Calculated properties

| Compound | Space group | Method | Average static dielectric constant | Average polar optical phonon energy ħω_po [meV] | Average phonon energy ⟨ħω⟩ [meV] |
|---|---|---|---|---|---|
| Ga7AlSb8 | F-43m | DFT (r2SCAN) | 15.5 | 30 | 19 |
| CuLa3Se7Sn | P6_3, No. 173 | DFT (r2SCAN) | 16.8 | 21 | 16 |